RPBE ΔSCF on r2SCAN+rVV10 geometries gives a surface Co atom (bonded to 9 Co, and to O of the adsorbate; 0.1 Å above the adsorbate-free surface's top heavy atom; one of 3 alike) beside intact adsorbed OH on clean (0001) surface of cobalt (areal coverage of 1.19 per square nanometer) (remark: about the mean of a spin-split line) an E_B(Co 2p3/2) − E_B(substrate Co 2p3/2) of -0.15 eV.